Simulation summary

amorphous In-Ga-O with In:Ga = 1:1, O atom (of those within 4 Å) whose 1s level changes most at an O vacancy (charge +2)
functional: r2SCAN with a full core hole
remark: such values missed their lab check; a learned potential made the glass; some sites aren't minima in HSE06; some sites include a lasting rearrangement of the glass
center of gravity of the O K-edge absorption spectrum between 528 and 548 eV (broadened by 1 eV, calibrated against the measured peak of ZnO, highest of 38 sites): 539.25 eV
site-to-site scatter of the normalized first moment of the O K-edge absorption spectrum (1σ, 38 sites): 0.28 eV
E_centroid (O K-edge XAS, 528–548 eV, 1 eV broadening, calibrated to expt. ZnO peak, avg. of the 10 sites bonded to 2 In + 1 Ga): 538.39 eV
E_centroid (O K-edge XAS, 528–548 eV, 1 eV broadening, calibrated to expt. ZnO peak, avg. of the 3 sites bonded to 2 In + 2 Ga): 538.50 eV
O K-edge XAS centroid (528–548 eV, 1 eV broadening, calibrated to the measured ZnO peak, averaged over the 3 O sites bonded to 3 In): 538.44 eV
E_centroid (O K-edge XAS, 528–548 eV, 1 eV broadening, calibrated to expt. ZnO peak, avg. of the 9 sites bonded to 3 In + 1 Ga): 538.32 eV

amorphous InGaZnO4 of low density (5.53 g/cm³), hydroxyl's O at interstitial H (charge +1)
functional: r2SCAN with a full core hole
remark: such values missed their lab check; a learned potential made the glass; some sites aren't minima in HSE06; some sites include a lasting rearrangement of the glass
center of gravity of the O K-edge absorption spectrum between 528 and 548 eV (broadened by 1 eV, calibrated against the measured peak of ZnO, highest of 37 sites): 539.83 eV
site-to-site scatter of the normalized first moment of the O K-edge absorption spectrum (1σ, 37 sites): 0.21 eV
E_centroid (O K-edge XAS, 528–548 eV, 1 eV broadening, calibrated to expt. ZnO peak, avg. of the 7 sites bonded to 1 Ga + 2 Zn): 539.35 eV
O K-edge XAS centroid (528–548 eV, 1 eV broadening, calibrated to the measured ZnO peak, averaged over the 6 O sites bonded to 2 In): 539.24 eV
E_centroid (O K-edge XAS, 528–548 eV, 1 eV broadening, calibrated to expt. ZnO peak, avg. of the 5 sites bonded to 2 In + 1 Zn): 539.31 eV
O K-edge XAS centroid (528–548 eV, 1 eV broadening, calibrated to the measured ZnO peak, averaged over the 3 O sites bonded to 3 In): 539.41 eV

amorphous mixed oxide of indium, gallium and zinc in the atomic proportions 1:3:2, random O atom, no defects introduced
functional: r2SCAN with half a core hole
remark: such values missed their lab check; a learned potential made the glass
E_centroid (O K-edge XAS, 528–548 eV, 1 eV broadening, calibrated to expt. ZnO peak, avg. of the 4 sites bonded to 1 Ga + 2 Zn): 538.99 eV
E_centroid (O K-edge XAS, 528–548 eV, 1 eV broadening, calibrated to expt. ZnO peak, avg. of the 3 sites bonded to 1 Ga + 3 Zn): 539.36 eV
E_centroid (O K-edge XAS, 528–548 eV, 1 eV broadening, calibrated to expt. ZnO peak, avg. of the 4 sites bonded to 2 In + 1 Ga): 538.67 eV
E_centroid (O K-edge XAS, 528–548 eV, 1 eV broadening, calibrated to expt. ZnO peak, avg. of the 7 sites bonded to 1 In + 2 Ga): 539.07 eV
mean O K-edge centroid energy for O bonded to 1 In, 1 Ga and 1 Zn (5 sites, 528–548 eV window, 1 eV broadening, calibrated against the experimental ZnO peak): 538.94 eV
E_centroid (O K-edge XAS, 528–548 eV, 1 eV broadening, calibrated to expt. ZnO peak, avg. of the 3 sites bonded to 1 In + 3 Zn): 538.73 eV